First-principles data

Formula & Space group & System & Functional & Remark & Energy of formation [eV per atom] & observed \\
\hline
NaGeSiN3 & Cm & - & LDA & - & -1.08 & - \\
MoWS4 & Cm & nanosheet, layer count 1 & PBE+D3(BJ) & - & -0.90 & - \\
PtS2 & P-3m1 & - & SevenNet-0+D3(BJ) (machine-learned potential) & - & -0.46 & formation enthalpy -108.8 kJ/mol \\
NbWO4 & Cmmm & - & optB88-vdW & doubtful: it includes the strain energy of another functional's geometry & -2.47 & - \\
SnCu3 & Pmmn & - & LDA & doubtful: it includes the strain energy of another functional's geometry & 0.07 & formation enthalpy -32.8 kJ/mol (orthorhombic Cu3Ti type) \\
HfN & P6_3/mmc & - & PBEsol & - & -1.95 & HfN (B1, Fm-3m): formation enthalpy -88.2 kcal/mol (298 K) \\
Ge3C & R3m & - & r2SCAN & doubtful: it includes the strain energy of another functional's geometry & 0.57 & - \\
Al10Sb5PAs4 & P1 & - & PET-MAD-S 1.6 (machine-learned potential) & - & -0.41 & - \\
Al3Cu2 & P-3m1 & - & SevenNet-0 (machine-learned potential) & - & -0.18 & - \\
Pb2MoWO8 & I-4 & - & r2SCAN & doubtful: it includes the strain energy of another functional's geometry & -2.07 & - \\
ReHfSi & P-62m & - & r2SCAN & - & -0.86 & - \\
AlGaInAs3 & Imm2 & - & PBE & - & -0.34 & - \\
ZnHg2S2Se & P3m1 & - & MACE-MPA-0+D3(BJ) (machine-learned potential) & - & -0.35 & - \\
HfZrAs2Br2 & P2/m & sheet, 1 layer & LDA & doubtful: it includes the strain energy of another functional's geometry & -0.94 & - \\
Zn4Li4As3P & P-43m & - & r2SCAN & doubtful: it includes the strain energy of another functional's geometry & -0.62 & - \\
GeSi2N4 & Cc & - & SevenNet-l3i5+D3(BJ) (machine-learned potential) & - & -0.83 & - \\